* (110)-oriented NiAu surface (P4/mmm), thickness t = 6.3 Å: PBE mean nearest-neighbor separation 2.623 Å, geometric slab thickness excluding atomic radii 4.216 Å, smallest interatomic separation 2.580 Å